According to r2SCAN ΔSCF on r2SCAN+rVV10 geometries, a surface O atom (bonded to H and 2 Al, and to Al of the adsorbate; 0.1 Å above the adsorbate-free surface's top heavy atom) beside the adsorbed product of the step O-H* + O-AlMe(OiPr)* → (O)2Al(OiPr)* + CH4 (earlier: AlMe2(OiPr) monomer binds at O-H and loses Me as CH4) on (0001)-oriented α-Al₂O₃ with its surface hydroxylated to 15.3 bridging OH per nm² (adsorbed at a surface density of 0.73 × 10¹⁴ per cm²) (remark: its lab check passed, but had no case like this; the product may have lower forms) has an E_B(O 1s) (adsorbate-free surface E_vac = 0, calibrated to one experimental line) of 537.14 eV, an E_B(O 1s) − E_B(substrate O 1s) of 2.89 eV, an initial-state component of the O 1s binding energy shift with respect to the substrate line of 2.06 eV and a final-state contribution to the O 1s core-level shift relative to the substrate peak of 0.83 eV.